Simulation summary

Within r2SCAN, the (110) surface of ScCuSnS3 [Cmc21] (film thickness 3.6 Å) is found to have an ionization energy of 5.1 eV.
Within MACE-MPA-0 (machine-learned potential), SnO2 [C2/m] is found to have a bulk modulus of 127 GPa. In experiments on SnO2 (rutile, P42/mnm), the bulk modulus is 218 GPa (K' fixed at 7).
The (001) surface of CdHgTe2 [Pnma] (film thickness 12.0 Å) was studied in r2SCAN, where its electron affinity equals 3.8 eV.
A neutral Te-site vacancy (V_Te) (site 3 of 4) in Hf3SSeTe4 [P3m1] (periodic cell with 36 atoms) was studied in rev-vdW-DF2, where its density of states within about 0.4 eV of the Fermi level equals 0.308 states/eV per atom.